Calculated properties

With rev-vdW-DF2, we obtain for the neutral Al<sub>Si</sub> defect in La<sub>3</sub>AuAl<sub>3</sub>Si<sub>2</sub> in #157 (27 atoms per supercell) a density of states within about 0.4 eV of the Fermi level of 0.469 states/eV per atom.
With r²SCAN, we obtain for Pt substituting for Co (next to 6 Al and 6 Co) in Co2Cu5Al5 in P3m1 (25% Pt) a density of states within about 0.4 eV of the Fermi level of 0.379 states/eV per atom and a spin polarisation near the Fermi level of -13.42 %.
Calculations on Ru<sub>4</sub>Zn<sub>2</sub>GaGe in #123 with GGA-PBEsol yield a density of states within about 0.4 eV of the Fermi level of 0.991 states/eV per atom.
With LDA, we obtain for Ba<sub>3</sub>ScTa<sub>2</sub>O<sub>9</sub> in #164 a density of states within about 0.4 eV of the Fermi level of 0.186 states/eV per atom.
With v2-sregTM, we obtain for Mg<sub>5</sub>In<sub>6</sub>Al in #71 a density of states within about 0.4 eV of the Fermi level of 0.408 states/eV per atom.
Calculations on the neutral Te<sub>i</sub> defect in ordered PtSe<sub>1.8</sub>Te<sub>0.2</sub> in #156 (45 atoms per supercell) with rVV10 yield a density of states within about 0.4 eV of the Fermi level of 0.305 states/eV per atom.
With OFR2, we obtain for the Zn<sub>Ag</sub> defect (site 6 of 8) in Ag<sub>8</sub>CuIn<sub>5</sub> in #156 (12.5% Zn substitution) a density of states within about 0.4 eV of the Fermi level of 0.328 states/eV per atom.
With BEEF-vdW, we obtain for Sn substituting for Nb (site 1 of 2) in CoNb3S6 in P6322 (1 in 12) (remark: doubtful: a missing or small moment may come from starting with too little spin, or none) a density of states within about 0.4 eV of the Fermi level of 0.554 states/eV per atom.
With HSE, we obtain for Zr5Ir3 in P63/mcm a density of states within about 0.4 eV of the Fermi level of 0.693 states/eV per atom.
Calculations on Rh<sub>4</sub>CuNiAl<sub>6</sub> in #12 with r2SCAN+rVV10 (remark: doubtful: the cells may differ in a second way, such as a distortion that only some of them made, so their differences needn't come from the stated change) yield a density of states within about 0.4 eV of the Fermi level of 0.369 states/eV per atom.
With r²SCAN, we obtain for the neutral V<sub>N</sub> defect (next to 6 Zr) in ordered Hf<sub>0.5</sub>Zr<sub>1.5</sub>N in #164 (36 atoms per supercell) a density of states within about 0.4 eV of the Fermi level of 0.657 states/eV per atom.
With HSE12, we obtain for Rh<sub>3</sub>Bi<sub>2</sub>S<sub>2</sub> in #199 a density of states within about 0.4 eV of the Fermi level of 0.370 states/eV per atom.
With r2SCAN+SOC, we obtain for Sc<sub>6</sub>In<sub>2</sub>O in #225 a density of states within about 0.4 eV of the Fermi level of 1.028 states/eV per atom.
Calculations on the neutral Ir<sub>Mg</sub> defect in MgNb<sub>2</sub>Ir<sub>3</sub> in #123 (24 atoms per supercell) with LDA yield a density of states within about 0.4 eV of the Fermi level of 0.923 states/eV per atom.
Calculations on the neutral V<sub>Zr</sub> defect in ZrMoSeTe<sub>3</sub> in #156 (24 atoms per supercell) with optB86b-vdW yield a density of states within about 0.4 eV of the Fermi level of 0.199 states/eV per atom.
Calculations on TiPo in #194 with rev-vdW-DF2 yield a density of states within about 0.4 eV of the Fermi level of 1.040 states/eV per atom.
Calculations on ordered Hf<sub>0.6</sub>Zr<sub>0.4</sub>Se<sub>1.4</sub>Te<sub>0.6</sub> in #156 with HSE06+D3(BJ) yield a density of states within about 0.4 eV of the Fermi level of 0.143 states/eV per atom.
With r²SCAN, we obtain for Cu3Al in P3m1 a density of states within about 0.4 eV of the Fermi level of 0.294 states/eV per atom.
Calculations on Mg<sub>2</sub>VO<sub>4</sub> in #227 with LDA yield a density of states within about 0.4 eV of the Fermi level of 0.363 states/eV per atom, a spin polarisation near the Fermi level of 99.56 % and a largest spin moment on one atom of 1.038 μB.
With GGA-PBEsol, we obtain for Au substituting for Pt in SrCaPtAl in R3m (25% Au) a density of states within about 0.4 eV of the Fermi level of 0.789 states/eV per atom.
With optPBE-vdW, we obtain for Sn substituting for Zn (14-fold site) in NbCu2Zn3 in P4/mmm (1 in 12) a density of states within about 0.4 eV of the Fermi level of 0.344 states/eV per atom.
Calculations on the neutral Pd<sub>Ag</sub> defect (next to 8 Ba) in Ba<sub>6</sub>PdAg<sub>5</sub> in #12 (36 atoms per supercell) with GGA-PBEsol yield a density of states within about 0.4 eV of the Fermi level of 0.729 states/eV per atom.
Calculations on the Cd<sub>In</sub> defect in ordered In<sub>0.5</sub>Ga<sub>0.5</sub>Sb in #21 (1-in-8 replacement) with OFR2 yield a density of states within about 0.4 eV of the Fermi level of 0.387 states/eV per atom.
Calculations on the neutral Pt<sub>i</sub> defect in Ba<sub>2</sub>Pt<sub>6</sub>GaGe in #166 (30 atoms per supercell) with HISS yield a density of states within about 0.4 eV of the Fermi level of 0.293 states/eV per atom.